## Li3PuO4 (I4/mmm)
r²SCAN results
remark: doubtful
average DOS within approximately ±0.2 eV of the Fermi level: 0.311 states/eV per atom
DOS spin polarization near EF: 100 %

## orthorhombic Mn2HgS2Te (No. 44)
MACE-MPA-0 (machine-learned potential) results
remark: not the ground state
softest optical mode frequency at q = 0 (negative if unstable): 43.55 1/cm